First-principles data

We ran r2SCAN meta-GGA on a (11-20)-oriented slab of CrLiSe2 (about 7 Å thick ({110} on the underlying cubic axes), with Na for the outermost Li) and found that its highest spin magnetic moment among all atomic sites is 3.124 Bohr magnetons.
When Pd_{Ni} (12-fold site) in Ni7Ti5 (space group P-3m1) (1 in 21) is calculated with GGA-PBEsol, the substitutional energy is 0.08 eV.
We ran MS1 on CuMgCa (space group P31m) and found that its average DOS within approximately ±0.4 eV of the Fermi level is 0.568 states/eV per atom.
When Cu4In (space group Imma) is calculated with r2SCAN meta-GGA, the V/N is 13.4 Å3/atom.
When the Rh2LaP2(100) surface (space group I4/mmm) (8.3 Å film) is calculated with HSE06 hybrid DFT, the work function φ is 4.05 eV.
When the GaInIr2(110) surface (space group P4/mmm) (10.5 Å film) is calculated with GGA-PBEsol, the work function φ is 4.89 eV.
When Mn2LaGeSi (space group I4mm) is calculated with GGA-PBEsol, the aggregate shear-wave velocity VS is 3.077 km s⁻¹ and the θD from elastic constants is 396.5 K.
We ran r2SCAN meta-GGA on a neutral Rh vacancy in Ti5Rh3 (space group Im-3m) (32-atom cell) and found that its average outward displacement of the defect's nearest neighbors is -0.092 Å and its maximum host-atom displacement is 0.094 Å.
We ran DFT-LDA on the Ti2YS4I(101) surface (space group P4/mmm) (8.3 Å film) (remark: doubtful: it includes the strain energy of another functional's geometry) and found that its surface energy γ is 0.25 J/m^2.
We ran SevenNet-0 (machine-learned potential) on Ag3CuLi4Sr4O8 (space group Pm) (remark: doubtful: the cell and its end members may not have kept one structure) and found that its E_mix (ref. SrLiCuO2 and SrLiAgO2, both P-4m2) is -2.653 meV/atom.
We ran r2SCAN+rVV10 on the (10-10) surface of TaRh3 (space group P63/mmc) (9.5 Å film) (remark: doubtful: it includes the strain energy of another functional's geometry) and found that its surface energy γ is 3.12 J/m^2.
When the (110) surface of Fe6CoPt2Ni (space group P4mm) (7.7 Å film) is calculated with r2SCAN+rVV10 (remark: doubtful: it includes the strain energy of another functional's geometry), the surface energy γ is 2.65 J/m^2.